Within r2SCAN, CoHf₃O (space group Cmcm, orthorhombic) is found to have a density of 13.23 g/cm^3, a mean nearest-neighbour distance of 2.345 angstrom, a lattice parameter along the a axis of 3.262 angstrom, a lattice constant b of 10.89 angstrom, a lattice constant c of 8.626 angstrom and an average distance from the Co site to its 6 nearest neighbors of 2.578 angstrom.